Calculated properties

According to r2SCAN+D3(BJ)+SOC, WPtCu (P4/nmm) (+2% biaxial strain in the (110) plane) has an average volume per atom of 14.2 Å³/atom.
At the HSE level, cubic Li3SbS4 (P-43m, No. 215) (+1% biaxial strain parallel to (001)) shows a computed Eg^dir of 2.435 eV.